DFT results

| Compound | Case | Method | Remark | Quadrupole coupling C_Q of ¹¹⁵In [MHz] | Field-gradient asymmetry η |
|---|---|---|---|---|---|
| low-density non-crystalline InGaZnO4 (mass density 4.75 g/cm³) | In atom (neighbours O at 2.14, 2.17, 2.17, 2.22 and 2.52 Å; H at 1.83 Å; nearest metal Zn at 2.99 Å; 1.83 Å from the defect) at an O vacancy holding one H (charge -1; as H on metal; the missing O was bonded to 3 In; nearest metals In at 2.0 Å, In at 2.2 Å, In at 2.3 Å, Ga at 3.2 Å and Zn at 3.6 Å) | HSE06 on r²SCAN geometries | such values missed their lab check, which had only other elements; a learned potential made the glass; it may ionize in a larger cell; metals trap two of the electrons, and in HSE06 such forms are almost never as stable as charge +1 | 89 | 0.44 |